GGA-PBE predicts that monoclinic ordered ZnGeAs₀.₅P₁.₅ in C2 (remark: doubtful) has a ⟨ε∞⟩ of 13.29 and a polarization-averaged long-wavelength refractive index of 3.645.
GGA-PBE predicts that the neutral N vacancy (V_N) in hexagonal W₂NbCN₂ in P6̄m2 (24-atom host supercell) has an electronic DOS in a window of about ±0.4 eV centered on the Fermi energy of 0.326 states/eV per atom.
GGA-PBEsol gives the (11-20) surface of CuPt-ordered Ga2AsSb in R3m (4.2 Å film) a mean nearest-neighbor separation of 2.461 angstrom, a distance between the top and bottom atomic planes of the slab of 2.905 angstrom and a shortest interatomic contact of 2.405 angstrom.
vdW-DF2 predicts that a sheet of Ni3Cl5Br in Cm (1 layer) has a largest atomic spin magnetic moment of 1.444 μ_B.
HSEsol predicts that a (112̄0) slab of rhombohedral ordered In₀.₂Ga₀.₈As₀.₈Sb₀.₂ in R3m (6.2 Å thick) has a computed minimum direct energy gap of 0.928 eV.
RPBE gives a sheet of Sn2Ge2Te3Se (remark: doubtful) an electron affinity (EA) of 3.18 eV.
GGA-PBE gives a (112̄0) slab of rhombohedral CuCoSi₄ in R3̄m (7.8 Å thick) a mean nearest-neighbor separation of 2.325 angstrom, a distance between the top and bottom atomic planes of the slab of 6.120 angstrom and a shortest interatomic contact of 2.260 angstrom.
GGA-PBEsol gives a (100) slab of FeB-type titanium monosilicide in Pnma (9.7 Å thick) a surface energy of 2.60 J/m2.
rSCAN gives a (110)-cut slab of aluminum arsenide (roughly 10 Å in thickness, outermost As sites occupied by P) a computed minimum direct energy gap of 1.538 eV.
GGA-PBEsol gives monoclinic Zn₂Cd₃MgS₆ in C2 a ⟨ε∞⟩ of 5.809 and a polarization-averaged long-wavelength refractive index of 2.410.
PET-OMat-S (machine-learned potential) predicts that a (001) slab of orthorhombic NbTi₄N₅ in Immm (15.2 Å thick) has a surface energy of 2.50 J/m2.
DFT-LDA predicts that a sheet of MnFeP2Te6 in R3 (2 layers) has a magnetic moment per atom of 0.26 μB/atom.